Crystal & Case & Theory & Remark & Result \\
\hline
amorphous InGaZnO4 & In atom (neighbours O at 2.12, 2.19, 2.19, 2.21 and 2.28 Å; H at 1.79 Å; nearest metal Ga at 2.96 Å; 1.79 Å from the defect) at interstitial H (charge -1; as H on metal; nearest metals In at 1.8 Å, In at 1.8 Å, Ga at 2.7 Å, Ga at 3.1 Å and In at 3.2 Å) & LAK ΔSCF on r2SCAN geometries & not checked against measurements; a learned potential made the glass; usually not the lowest form at this charge; without the cell's charged background, about 0.2 eV higher per unit of positive charge & ΔBE(In 3d) relative to the In mean in the defect-free film -0.31 eV \\
breaking of the Ge-Ge bond by HF in aqueous solution (SiGe modeled as the cluster GeH(SiH₃)₂-GeH₃) & 3 more waters included explicitly, 1 mol dm⁻³ etchant, proceeds directly with no adduct & B3LYP-D4/C-PCM & this method missed its lab check; ωB97M-V's barriers for Ge and SiGe are far above those from measured etch rates & free-energy increase ΔG at 25 °C between the two states identified by ωB97M-V as setting the barrier 175.8 kJ/mol \\